Computed values

r2SCAN+U predicts that K3ZnNi2F9 (space group No. 123) has a formation energy of -2.73 eV per atom.
r²SCAN gives Zr6MnIn2 (space group No. 189) a formation energy of -0.23 eV per atom.